First-principles data

Ge1 Hf2 Sb1 (space group R3m), neutral N interstitial, supercell of 28 atoms / GGA-PBEsol / D(E) averaged from about 0.4 eV below to about 0.4 eV above E_F 0.453 states/eV per atom
Ca1 Cu2 O4 Sr1 (space group I4/mmm) / LDA / mean atomic volume 11.9 Å^3/atom